Computed values

With binary-encounter-Bethe (BEB) theory on Hartree-Fock orbitals with an ωB97M-V threshold, we obtain for gaseous P(vinyl) (name: vinylphosphorus) (remark: not checked against measurements) a peak electron-impact TICS of 8.51 Å² and an electron impact energy at maximum σ_ion of 65 eV.

Calculations on gaseous SiOI2 (name: diiodooxosilicon) with binary-encounter-Bethe (BEB) theory on Hartree-Fock orbitals with an ωB97M-V threshold (remark: not checked against measurements) yield a peak electron-impact TICS of 13.1 Å² and an electron impact energy at maximum σ_ion of 64 eV.

With binary-encounter-Bethe (BEB) theory on Hartree-Fock orbitals with an ωB97M-V threshold, we obtain for gaseous EtOH (name: ethanol) a peak electron-impact TICS of 7.29 Å².

Calculations on gaseous IrCl3 (name: iridium trichloride) with binary-encounter-Bethe (BEB) theory on Hartree-Fock orbitals with an ωB97M-V threshold (remark: not checked against measurements; Hartree-Fock's electronic state may differ from DFT's) yield a peak electron-impact TICS of 13.4 Å² and an electron impact energy at maximum σ_ion of 76 eV.

Calculations on gaseous FeF2(CO) (name: carbonyldifluoroiron) with binary-encounter-Bethe (BEB) theory on Hartree-Fock orbitals with an ωB97M-V threshold (remark: not checked against measurements; Hartree-Fock's electronic state may differ from DFT's) yield a peak electron-impact TICS of 7.23 Å² and an electron impact energy at maximum σ_ion of 120 eV.

With binary-encounter-Bethe (BEB) theory on Hartree-Fock orbitals with an ωB97M-V threshold, we obtain for gaseous Al(OH) (name: hydroxoaluminium) (remark: not checked against measurements) a peak electron-impact TICS of 5.10 Å² and an electron impact energy at maximum σ_ion of 61 eV.

With binary-encounter-Bethe (BEB) theory on Hartree-Fock orbitals with an ωB97M-V threshold, we obtain for gaseous Mg(NH2)(OiPr) (name: amido(isopropoxo)magnesium) (remark: not checked against measurements) a peak electron-impact TICS of 14.9 Å² and an electron impact energy at maximum σ_ion of 76 eV.

Calculations on gaseous CF2CFCF2 (name: pentafluoroallyl radical) with binary-encounter-Bethe (BEB) theory on Hartree-Fock orbitals with an ωB97M-V threshold yield a peak electron-impact TICS of 8.97 Å².

Calculations on gaseous TiCl2(NEt2) (name: dichloro(diethylamido)titanium) with binary-encounter-Bethe (BEB) theory on Hartree-Fock orbitals with an ωB97M-V threshold (remark: not checked against measurements; Hartree-Fock's electronic state may differ from DFT's) yield a peak electron-impact TICS of 21.5 Å² and an electron impact energy at maximum σ_ion of 76 eV.

Calculations on gaseous Ta(NH2)2 (name: diamidotantalum) with binary-encounter-Bethe (BEB) theory on Hartree-Fock orbitals with an ωB97M-V threshold (remark: not checked against measurements; Hartree-Fock's electronic state may differ from DFT's) yield a peak electron-impact TICS of 11.0 Å² and an electron impact energy at maximum σ_ion of 66 eV.

With binary-encounter-Bethe (BEB) theory on Hartree-Fock orbitals with an ωB97M-V threshold, we obtain for gaseous B(O)H (name: hydridooxoboron) (remark: not checked against measurements) a peak electron-impact TICS of 3.33 Å² and an electron impact energy at maximum σ_ion of 88 eV.

Calculations on gaseous MoCl3(OEt) (name: trichloro(ethoxo)molybdenum) with binary-encounter-Bethe (BEB) theory on Hartree-Fock orbitals with an ωB97M-V threshold (remark: not checked against measurements; Hartree-Fock's electronic state may differ from DFT's) yield a peak electron-impact TICS of 19.0 Å² and an electron impact energy at maximum σ_ion of 78 eV.

With binary-encounter-Bethe (BEB) theory on Hartree-Fock orbitals with an ωB97M-V threshold, we obtain for gaseous Se(iPr)Cl (name: chloro(isopropyl)selenium) (remark: not checked against measurements) a peak electron-impact TICS of 15.1 Å² and an electron impact energy at maximum σ_ion of 70 eV.

Calculations on gaseous ScCl3(OH2) (name: aquatrichloroscandium) with binary-encounter-Bethe (BEB) theory on Hartree-Fock orbitals with an ωB97M-V threshold (remark: not checked against measurements; Hartree-Fock's electronic state may differ from DFT's) yield a peak electron-impact TICS of 14.5 Å² and an electron impact energy at maximum σ_ion of 72 eV.

With binary-encounter-Bethe (BEB) theory on Hartree-Fock orbitals with an ωB97M-V threshold, we obtain for gaseous Ga(MeCp)Me (name: methyl(methylcyclopentadienyl)gallium) (remark: not checked against measurements) a peak electron-impact TICS of 19.9 Å² and an electron impact energy at maximum σ_ion of 72 eV.

With binary-encounter-Bethe (BEB) theory on Hartree-Fock orbitals with an ωB97M-V threshold, we obtain for gaseous AlCpCl (name: chloro(cyclopentadienyl)aluminium) (remark: not checked against measurements) a peak electron-impact TICS of 16.7 Å² and an electron impact energy at maximum σ_ion of 68 eV.